* lanthanum yttrium oxide (R-3), R-3 order with 56% unlike pairs: hybrid DFT (HSE06) (remark: doubtful: a label or description may not fit the structure that was computed) total energy minus that of the R-3 configuration in which 61% of pairs are unlike -5.450 meV atom⁻¹